Simulation summary

formula & symmetry & method & calculated minimum direct energy gap [eV] \\
\hline
ordered HgS$_{0.6}$Se$_{0.4}$ & #5 & HSE06 & 0.183 \\